Computed values

formula & case & method & remark & result \\
\hline
aqueous Ge-Si scission with F⁻ as the etching species (GeF₃-SiH₃ cluster for SiGe) & 3 further explicit waters, etchant at 1 mol/L, an alternative to the lowest path found, associative path & LC-ωPBE-D3(BJ)/SMD//B3LYP-D4 & this method missed its lab check; rough, as a constrained structure stands in for a saddle; ωB97M-V's barriers for Ge and SiGe are far above those from measured etch rates & Gibbs free energy barrier at 25 °C (largest rise from the reactants or any preceding minimum) 168.9 kJ/mol \\
aqueous-phase hydrolysis of the Ge-Te linkage by water in the GeH₂(OH)-TeGeH₃ cluster representing GeTe & 3 further explicit waters, in pure water, direct path with no adduct & ωB97M-V/C-PCM//B3LYP-D4 & this method missed its lab check & Gibbs free energy barrier at 25 °C (largest rise from the reactants or any preceding minimum) 70.4 kJ/mol; log10 of the pseudo-first-order Eyring rate constant per bond in s⁻¹ at 25 °C in pure water 0.5 \\
the aqueous cleavage of the Ge-Si bond of Ge(GeH3)2(OH)-SiH3 (a cluster model of SiGe) by HF & 3 further explicit waters, etchant at 1 mol/L, direct path with no adduct & r²SCAN-D4/SMD//B3LYP-D4 & this method missed its lab check; ωB97M-V's barriers for Ge and SiGe are far above those from measured etch rates & Gibbs free energy barrier at 25 °C (largest rise from the reactants or any preceding minimum) 146.6 kJ/mol; log₁₀(k_TST/s⁻¹) per bond (25 °C, [etchant] = 1 M) -12.9 \\
boron–fluorine bond rupture by water in [B(OH)₂F–F]⁻(aq) & 3 further explicit waters, in pure water, dissociative path & PBE0-D3(BJ)/SMD//B3LYP-D4 & this method missed its lab check & Gibbs free energy barrier at 25 °C (largest rise from the reactants or any preceding minimum) 55.1 kJ/mol; log10 of the pseudo-first-order Eyring rate constant per bond in s⁻¹ at 25 °C in pure water 3.1 \\
Ge–O bond cleavage in GeF₃-OSiH₃ (a cluster model of SiGe oxide) by HF in aqueous solution & 3 further explicit waters, etchant at 1 mol/L, associative path & r²SCAN-D4/SMD//B3LYP-D4 & this method missed its lab check & Gibbs free energy barrier at 25 °C (largest rise from the reactants or any preceding minimum) 42.1 kJ/mol; log₁₀(k_TST/s⁻¹) per bond (25 °C, [etchant] = 1 M) 5.4 \\
aqueous Si–Ge scission in a Si(GeH₃)(OH)₂-GeH₃ cluster used to model SiGe (H2O as the attacking species, F⁻ as the assisting anion) & 3 further explicit waters, etchant at 1 mol/L, direct path with no adduct & ωB97M-V/C-PCM//B3LYP-D4 & this method missed its lab check; ωB97M-V's barriers for Ge and SiGe are far above those from measured etch rates & Gibbs free energy barrier at 25 °C (largest rise from the reactants or any preceding minimum) 50.8 kJ/mol; log₁₀(k_TST/s⁻¹) per bond (25 °C, [etchant] = 1 M) 3.9 \\
breaking of the In-O bond in a cluster model of In₂O₃, In(OH)₂(H₂O)-OIn(OH)₂(H₂O), on reaction with OH⁻ in the aqueous phase & 3 further explicit waters, etchant at 1 mol/L, hydrolysis & PBE0-D3(BJ)/SMD//B3LYP-D4 & this method missed its lab check; the metal has fewer neighbors than in many solids, so may react far more easily than its film; the metal may hold too few waters; ωB97M-V's barriers on metals are below measured ones; forms with a further bridge, which can be much lower, were left out & Gibbs free energy barrier at 25 °C (largest rise from the reactants or any preceding minimum) 21.2 kJ/mol; log₁₀(k_TST/s⁻¹) per bond (25 °C, [etchant] = 1 M) 9.1 \\
the aqueous cleavage of the Si-O bond of Si(CH3)(OH)2-OSiH3 (a cluster model of a low-k organosilicate) by water (helped by HF) & 3 further explicit waters, etchant at 1 mol/L, direct path with no adduct & PBE0-D3(BJ)/SMD//B3LYP-D4 & this method missed its lab check & Gibbs free energy barrier at 25 °C (largest rise from the reactants or any preceding minimum) 92.9 kJ/mol; log₁₀(k_TST/s⁻¹) per bond (25 °C, [etchant] = 1 M) -3.5 \\
Si–O bond cleavage in Si(OH)F₂-OSiH₃ (a cluster model of SiO₂) by HCl in aqueous solution & 3 further explicit waters, etchant at 1 mol/L, its parts already together, associative path & ωB97M-V/SMD//B3LYP-D4 & this method missed its lab check & Gibbs free energy barrier at 25 °C (largest rise from the reactants or any preceding minimum) 82.1 kJ/mol; base-10 logarithm of the per-bond Eyring rate in s⁻¹ at 25 °C and a pre-associated etchant concentration of 1 mol L⁻¹ -1.6 \\
wet chemical oxidation of the Ga-As bond in GaAs (cluster model GaCl₂(H₂O)-AsH₂) by aqueous Br₂ & 3 further explicit waters, etchant at 1 mol/L, multistep oxidation & LC-ωPBE-D3(BJ)/SMD//B3LYP-D4 & this method missed its lab check; the metal has fewer neighbors than in many solids, so may react far more easily than its film; the metal may hold too few waters; ωB97M-V's barriers on metals are below measured ones & Gibbs free energy barrier at 25 °C (largest rise from the reactants or any preceding minimum) 118.3 kJ/mol; log₁₀(k_TST/s⁻¹) per bond (25 °C, [etchant] = 1 M) -7.9 \\
wet-etch step in which aqueous H₂PO₄⁻ breaks the Ge-O bond of the SiGe oxide model Ge(OH)₃-OSiH₃ & 3 further explicit waters, etchant at 1 mol/L, an alternative to the lowest path found, associative path & PBE0-D3(BJ)/SMD//B3LYP-D4 & this method missed its lab check & Gibbs free energy barrier at 25 °C (largest rise from the reactants or any preceding minimum) 37.1 kJ/mol \\
the aqueous cleavage of the Si-O bond of Si(OH)3-OSi(OH)3 (a cluster model of SiO2) by acid hydrolysis with H3O⁺ & 4 further explicit waters, etchant at 1 mol/L, associative path & LC-ωPBE-D3(BJ)/SMD//B3LYP-D4 & this method missed its lab check; probably too high, as the hydronium must stay beside the bond & Gibbs free energy barrier at 25 °C (largest rise from the reactants or any preceding minimum) 85.5 kJ/mol; log₁₀(k_TST/s⁻¹) per bond (25 °C, [etchant] = 1 M) -2.2 \\
Si-Si cleavage step in aqueous HF₂⁻ etching of the silicon beneath the native oxide (modeled with the Si(OSiH₃)(SiH₃)₂-SiH₃ cluster) & 3 further explicit waters, etchant at 1 mol/L, direct path with no adduct & ωB97M-V/SMD//B3LYP-D4 & this method missed its lab check; B3LYP-D4 and ωB97M-V disagree, so the saddle may be misplaced; a lower path may exist & Gibbs free energy barrier at 25 °C (largest rise from the reactants or any preceding minimum) 95.3 kJ/mol; log₁₀(k_TST/s⁻¹) per bond (25 °C, [etchant] = 1 M) -3.9; log_10 of the second-order transition-state theory rate constant per bond in M⁻¹ s⁻¹ (25 °C, dilute limit) -3.9 \\
aqueous cleavage of the Si-Si bond of Si(AsH2)(SiH3)(OH)-SiH3 (a cluster model of silicon with arsenic) by F⁻ & 3 further explicit waters, etchant at 1 mol/L, an alternative to the lowest path found, associative path & PBE0-D3(BJ)/SMD//B3LYP-D4 & this method missed its lab check & Gibbs free energy barrier at 25 °C (largest rise from the reactants or any preceding minimum) 74.7 kJ/mol \\
aqueous cleavage of the Ga-O bond of Ga(OH)2(H2O)-OSn(OH)3 (a cluster model of an oxide of In, Ga, Zn or Sn, such as IGZO or ITO) by H2O2 (keeping its O-O bond) & 3 further explicit waters, etchant at 1 mol/L, a path on which the metal first binds the new group & PBE0-D3(BJ)/SMD//B3LYP-D4 & this method missed its lab check; the metal has fewer neighbors than in many solids, so may react far more easily than its film; the metal may hold too few waters; ωB97M-V's barriers on metals are below measured ones; forms with a further bridge, which can be much lower, were left out & Gibbs free energy barrier at 25 °C (largest rise from the reactants or any preceding minimum) 57.1 kJ/mol; log₁₀(k_TST/s⁻¹) per bond (25 °C, [etchant] = 1 M) 2.8 \\
Si–O bond cleavage in SiF₃-OSiF₃ (a cluster model of SiO₂) by HF in aqueous solution & 3 further explicit waters, etchant at 1 mol/L, associative path & r²SCAN-D4/SMD//B3LYP-D4 & this method missed its lab check & Gibbs free energy barrier at 25 °C (largest rise from the reactants or any preceding minimum) 21.7 kJ/mol; log₁₀(k_TST/s⁻¹) per bond (25 °C, [etchant] = 1 M) 9.0 \\
HF-mediated Si–N bond scission in aqueous solution at a SiH-NH vertex of the Si₄(NH)₆ cage (silicon nitride cluster model, H on the other vertices) & 3 further explicit waters, etchant at 1 mol/L, an alternative to the lowest path found, direct path with no adduct & r²SCAN-D4/SMD//B3LYP-D4 & this method missed its lab check; the vibrations don't confirm a saddle; ωB97M-V's Si-N barriers are far below those from measured etch rates & Gibbs free energy barrier at 25 °C (largest rise from the reactants or any preceding minimum) 18.6 kJ/mol \\
aqueous Zr–N bond scission via acid hydrolysis with H₃O⁺ in a Zr(OH)₃-NHZr(OH)₃ cluster representing the oxidized surface of zirconium nitride & 3 further explicit waters, etchant at 1 mol/L, hydrolysis & LC-ωPBE-D3(BJ)/SMD//B3LYP-D4 & this method missed its lab check; rough, as its top isn't a saddle; the metal has fewer neighbors than in many solids, so may react far more easily than its film; the metal may hold too few waters; ωB97M-V's barriers on metals are below measured ones; forms with a further bridge, which can be much lower, were left out & Gibbs free energy barrier at 25 °C (largest rise from the reactants or any preceding minimum) 53.6 kJ/mol; log₁₀(k_TST/s⁻¹) per bond (25 °C, [etchant] = 1 M) 3.4 \\
the aqueous cleavage of the Si-O bond of Si(CH3)2F-OSiH3 (a cluster model of a low-k organosilicate) by F⁻ & 3 further explicit waters, etchant at 1 mol/L, associative path & LC-ωPBE-D3(BJ)/SMD//B3LYP-D4 & this method missed its lab check & Gibbs free energy barrier at 25 °C (largest rise from the reactants or any preceding minimum) 82.9 kJ/mol; log₁₀(k_TST/s⁻¹) per bond (25 °C, [etchant] = 1 M) -1.7 \\
aqueous cleavage of the Si-O bond of Si(OH)3-OH by HF with H3PO4 & 3 further explicit waters, etchant at 1 mol/L, its parts already together, associative path & PBE0-D3(BJ)/SMD//B3LYP-D4 & this method missed its lab check & Gibbs free energy barrier at 25 °C (largest rise from the reactants or any preceding minimum) 58.3 kJ/mol; base-10 logarithm of the per-bond Eyring rate in s⁻¹ at 25 °C and a pre-associated etchant concentration of 1 mol L⁻¹ 2.6 \\
the aqueous cleavage of the Si-N bond of Si(OH)3-NHSiH3 (a cluster model of silicon nitride) by F⁻ & no further explicit waters, etchant at 1 mol/L, an alternative to the lowest path found, associative path & LC-ωPBE-D3(BJ)/SMD//B3LYP-D4 & this method missed its lab check; with so few waters the separated reactants lie too high, so the etchant seems too reactive; ωB97M-V's Si-N barriers are far below those from measured etch rates & Gibbs free energy barrier at 25 °C (largest rise from the reactants or any preceding minimum) 100.8 kJ/mol \\
aqueous cleavage of the Si-N bond of Si(OPO(OH)2)(OH)2-NHSiH3 (a cluster model of nitride in phosphoric acid) by HF & 3 further explicit waters, etchant at 1 mol/L, associative path & ωB97M-V/C-PCM//B3LYP-D4 & this method missed its lab check; ωB97M-V's Si-N barriers are far below those from measured etch rates & Gibbs free energy barrier at 25 °C (largest rise from the reactants or any preceding minimum) 15.3 kJ/mol; log₁₀(k_TST/s⁻¹) per bond (25 °C, [etchant] = 1 M) 10.1 \\
Si(GeH₃)₂(SiH₃)-H + OH⁻ (aqueous Si-H cleavage, SiGe cluster model) & 3 further explicit waters, etchant at 1 mol/L, associative path & PBE0-D3(BJ)/SMD//B3LYP-D4 & this method missed its lab check & Gibbs free energy barrier at 25 °C (largest rise from the reactants or any preceding minimum) 77.3 kJ/mol; log₁₀(k_TST/s⁻¹) per bond (25 °C, [etchant] = 1 M) -0.8 \\
aqueous cleavage of the Si-Si bond of Si(AsH2)(SiH3)(OH)-SiH3 (a cluster model of silicon with arsenic) by OH⁻ & 3 further explicit waters, etchant at 1 mol/L, associative path & r²SCAN-D4/SMD//B3LYP-D4 & this method missed its lab check & Gibbs free energy barrier at 25 °C (largest rise from the reactants or any preceding minimum) 56.2 kJ/mol; log₁₀(k_TST/s⁻¹) per bond (25 °C, [etchant] = 1 M) 2.9 \\
the aqueous cleavage of the Si-O bond of Si(OH)2-O in the ring Si(OH)2O(Si(OH)2O) (a cluster model of strained SiO2) by OH⁻ & 3 further explicit waters, etchant at 1 mol/L, an alternative to the lowest path found, associative path & ωB97M-V/C-PCM//B3LYP-D4 & this method missed its lab check & Gibbs free energy barrier at 25 °C (largest rise from the reactants or any preceding minimum) 57.7 kJ/mol \\
the aqueous cleavage of the Si-N bond of Si(NH2)3-N(SiH3)2 (a cluster model of silicon nitride) by NH2O⁻ & 3 further explicit waters, etchant at 1 mol/L, associative path & LC-ωPBE-D3(BJ)/SMD//B3LYP-D4 & this method missed its lab check; ωB97M-V's Si-N barriers are far below those from measured etch rates & Gibbs free energy barrier at 25 °C (largest rise from the reactants or any preceding minimum) 97.0 kJ/mol; log₁₀(k_TST/s⁻¹) per bond (25 °C, [etchant] = 1 M) -4.2 \\
aqueous reaction SiF₃-N(SiH₃)₂ + H₂PO₄⁻ (Si–N scission, SiN_x cluster model) & 3 further explicit waters, etchant at 1 mol/L, a second alternative to the lowest path found, associative path & LC-ωPBE-D3(BJ)/SMD//B3LYP-D4 & this method missed its lab check; ωB97M-V's Si-N barriers are far below those from measured etch rates & Gibbs free energy barrier at 25 °C (largest rise from the reactants or any preceding minimum) 46.5 kJ/mol \\
the aqueous cleavage of the Si-O bond of Si(OH)3-OSi(OH)3 (a cluster model of SiO2) by HF2⁻ with NH4⁺ & 3 further explicit waters, etchant at 1 mol/L, its parts already together, associative path & r²SCAN-D4/SMD//B3LYP-D4 & this method missed its lab check & Gibbs free energy barrier at 25 °C (largest rise from the reactants or any preceding minimum) 45.0 kJ/mol; base-10 logarithm of the per-bond Eyring rate in s⁻¹ at 25 °C and a pre-associated etchant concentration of 1 mol L⁻¹ 4.9 \\
aqueous cleavage of the Si-H bond of Si(OSiH3)(SiH3)2-H (a cluster model of silicon's native oxide) by water & 3 further explicit waters, in pure water, associative path & ωB97M-V/C-PCM//B3LYP-D4 & this method missed its lab check & Gibbs free energy barrier at 25 °C (largest rise from the reactants or any preceding minimum) 102.6 kJ/mol; log10 of the pseudo-first-order Eyring rate constant per bond in s⁻¹ at 25 °C in pure water -5.2 \\
neutral hydrolysis of the Si-O bond in the silicon oxynitride cluster model Si(NHSiH₃)(OSiH₃)(OH)-OSiH₃ in water & 3 further explicit waters, in pure water, associative path & ωB97M-V/C-PCM//B3LYP-D4 & this method missed its lab check & Gibbs free energy barrier at 25 °C (largest rise from the reactants or any preceding minimum) 91.6 kJ/mol; log10 of the pseudo-first-order Eyring rate constant per bond in s⁻¹ at 25 °C in pure water -3.3 \\
aqueous-phase Si–Cl bond breaking by F⁻ attack on a Si(SiH₃)₃–Cl cluster representing silicon after halogen etching & 4 further explicit waters, etchant at 1 mol/L, associative path & r²SCAN-D4/SMD//B3LYP-D4 & this method missed its lab check; rough, as its top isn't a saddle & Gibbs free energy barrier at 25 °C (largest rise from the reactants or any preceding minimum) 42.8 kJ/mol; log₁₀(k_TST/s⁻¹) per bond (25 °C, [etchant] = 1 M) 5.3 \\
aqueous-phase hydrolysis of the Ga-N linkage by H₃O⁺ in the Ga(OH)₂(H₂O)-NHGa(OH)₂(H₂O) cluster representing GaN & 3 further explicit waters, etchant at 1 mol/L, hydrolysis & LC-ωPBE-D3(BJ)/SMD//B3LYP-D4 & this method missed its lab check; the metal has fewer neighbors than in many solids, so may react far more easily than its film; the metal may hold too few waters; ωB97M-V's barriers on metals are below measured ones; forms with a further bridge, which can be much lower, were left out & Gibbs free energy barrier at 25 °C (largest rise from the reactants or any preceding minimum) 66.2 kJ/mol; log₁₀(k_TST/s⁻¹) per bond (25 °C, [etchant] = 1 M) 1.2 \\